Computed values

We ran rev-vdW-DF2 on Mo(110) bearing an EtCp adlayer (in-plane cell area 1.75 nm²) and found that its work function of the adsorbate-covered surface at 0.6 per nm² is 4.31 eV, its mean Bader partial charge summed over each adsorbate, at 0.6 adsorbates per square nanometer is -0.96 e, its work function of the adsorbate-covered surface at 1.1 per nm² is 3.83 eV, its mean Bader partial charge summed over each adsorbate, at 1.1 adsorbates per square nanometer is -1.04 e, its work function of the adsorbate-covered surface at 1.7 per nm² is 3.53 eV and its mean Bader partial charge summed over each adsorbate, at 1.7 adsorbates per square nanometer is -1.08 e. We ran rev-vdW-DF2 on atomic C adlayer on Al/Rh-terminated RhAl(110) (in-plane cell area 1.01 nm²) (remark: the surface itself rearranges; at best metastable in rev-vdW-DF2; lies above a mixture of thinner and denser layers in rev-vdW-DF2) and found that its work function of the adsorbate-covered surface at 8.9 per nm² is 4.91 eV and its mean Bader partial charge summed over each adsorbate, at 8.9 adsorbates per square nanometer is -1.30 e.